Calculated properties

At the r2SCAN meta-GGA level, Zn2AuCa2 (No. 71) shows a density of 6.056 g cm⁻³, an average nearest-neighbour interatomic distance of 2.804 Å, a lattice parameter a of 4.616 Å, a lattice parameter b of 5.174 Å, a cell length c of 9.366 Å and a mean distance between the gold site and the 4 closest atoms of 2.659 Å.
At the r2SCAN meta-GGA level, Hg2CdSTe2 (No. 156) shows a density of 6.929 g cm⁻³, an average nearest-neighbour interatomic distance of 2.705 Å, a lattice parameter a of 4.487 Å, a cell length c of 11.01 Å and a mean distance between the cadmium site and the 4 closest atoms of 2.711 Å.
According to r2SCAN meta-GGA, LaAsO4 (I41/amd) has a density of 5.130 g cm⁻³, an average nearest-neighbour interatomic distance of 1.820 Å, a lattice parameter a of 7.401 Å, a cell length c of 6.567 Å and a mean distance between the arsenic site and the 4 closest atoms of 1.692 Å.
At the r2SCAN+D3(BJ) level, ordered Al0.75In0.25Se2 (No. 8) shows a density of 4.925 g cm⁻³, an average nearest-neighbour interatomic distance of 2.467 Å, a lattice parameter a of 22.25 Å, a lattice parameter b of 3.721 Å, a cell length c of 6.827 Å and a β (conventional cell) of 99.09 deg.